Ca-Zr co-doped wurtzite GaN with 16.7% Ca and 16.7% Zr on the cation sites, (0001) film, biaxial strain ε = 0%, one quasi-random cation arrangement in a Ga32Ca8Zr8N48 cell by r²SCAN+rVV10 (remark: not checked against measurements) → longitudinal sound velocity v_33^D 6.63 km/s
wurtzite GaN with Be on 12.5% of the cation sites and Ge on 12.5% of the cation sites, stress-free, one quasi-random Ga36Be6Ge6N48 cell by LDA (remark: not checked against measurements) → longitudinal sound velocity v_33^D 8.23 km/s